- CrWN2 (space group Cm), substitutional Mo impurity at the Cr site (MoCr), 1 in 8: PBEsol+DMFT largest screened d-shell local moment in the paramagnetic phase 2.536 Bohr magnetons, largest instantaneous d-electron local moment 2.888 Bohr magnetons